compound	case	method	remark	result
vacant Ga site holding 3 added H near the interface between amorphous Al2O3 and the amorphous InGa3Zn2O8 beneath it	2.2 Å into the amorphous InGa3Zn2O8 from interface 1	TASK	one site in one model; one charge is only metastable; the glass itself may hold the carrier; includes a wider rearrangement of the stack; the same calculation in HSE06 missed its lab check	ε(+2/0) − E_VBM, a-InGa3Zn2O8 -0.40 eV
near-interfacial V_O in an amorphous HfO2/InGa3Zn2O8 bilayer, both layers amorphous	2.5 Å into the amorphous InGa3Zn2O8 from interface 1	DFT (r2SCAN)	one site in one model; one charge is only metastable; the glass itself may hold the carrier; includes a wider rearrangement of the stack; a lower structure may be missing; the same calculation in HSE06 missed its lab check	ε(+2/+1) − E_VBM, a-InGa3Zn2O8 2.27 eV; ε(+2/0) − E_VBM, a-InGa3Zn2O8 1.86 eV